* ReTe2 in P63/mmc: rev-vdW-DF2 (remark: doubtful) formation energy 0.21 eV atom⁻¹
* Cu₅NiSn₂ in Pmm2: PET-OMat-S (machine-learned potential) formation energy -0.03 eV atom⁻¹
* ordered PbS₀.₂₅Se₀.₇₅ in P4/mmm: MS2 (remark: doubtful: it includes the strain energy of another functional's geometry) formation energy -0.51 eV atom⁻¹
* CoZnTe₂ in R3m: DFT (LDA) formation energy 0.23 eV atom⁻¹